Task: estimate the PBE result for IrPt$_{3}$ [P4/mmm].
Answer: atomic volume 15.4 A^3/atom

Task: estimate the LDA result for V$_{3}$CN$_{2}$ [R32].
Answer: atomic volume 8.4 A^3/atom

Task: estimate the r2SCAN+rVV10 result for Zn$_{3}$GeO$_{4}$ [R3m] (+0.5% isotropic strain within the (0001) plane).
Answer: strain perpendicular to the (0001) plane -0.379 %

Q: What does LDA give for Y2CrMnO6 [P-6m2]?
A: The net magnetization is 0.70 Bohr magnetons per atom.

Task: estimate the rev-vdW-DF2 result for SnReS$_{3}$Se [P3m1].
Answer: ΔH$_{f}$ -0.17 eV atom⁻¹

Q: What does PBEsol give for HfO$_{2}$ [Pnma] (remark: doubtful)?
A: The harmonic average of the effective mass of holes over crystal directions is 2.961 m_0.

Q: What does PBEsol give for NaSnSb [P6$_{3}$mc]?
A: The atomic volume is 31.0 A^3/atom.

Task: estimate the rev-vdW-DF2 result for AlB3N4 [Pmm2] (at 2 GPa).
Answer: atomic volume 9.5 A^3/atom

Q: What does LDA (VWN) give for BN [Fmm2] (-2.4% uniaxial strain along [100]) (remark: doubtful: it includes the strain energy of another functional's geometry)?
A: The energy relative to the unstrained structure is 3.787 meV per atom.

Task: estimate the PBEsol result for YSc$_{2}$In$_{3}$N$_{6}$ [Cm].
Answer: ΔH$_{f}$ -0.89 eV atom⁻¹

Task: estimate the LDA result for cubic PbZrO$_{3}$ [Pm-3m] (initialized in Pm-3m symmetry) (remark: doubtful: it includes the strain energy of another functional's geometry).
Answer: ΔH$_{f}$ -2.73 eV atom⁻¹

Q: What does vdW-DF-C09 give for SnReS$_{4}$ [P-6m2]?
A: The elastic stiffness coefficient c$_{33}$ is 67.88 GPa and the elastic stiffness coefficient c$_{44}$ is 14.02 GPa.

Q: What does GW (G₀W₀@PBE) give for Tl$_{3}$AsS$_{3}$ [R3m] (applied [0001]–[11-20] shear of +4.5%)?
A: The theoretical bandgap energy is 1.27 eV.

Q: What does MACE-MPA-0 (machine-learned potential) give for Hf$_{2}$ZrSiO$_{8}$ [Pmm2]?
A: The atomic volume is 11.0 A^3/atom.

Task: estimate the PBE result for LiSr$_{2}$CoN$_{2}$ [P4$_{2}$/mnm] (ferromagnetic configuration).
Answer: maximum atom-resolved spin moment 1.532 μ_B

Task: estimate the PBE result for a sheet of WSSe.
Answer: average in-plane Young's modulus of the sheet 102.7 N/m